Simulation summary

NaMoO2(10-14) in No. 166; DFT (r2SCAN); specific surface energy 0.25 J m⁻²
Rb3TlAt4(0001) in No. 166; r²SCAN+rVV10; specific surface energy 0.24 J m⁻²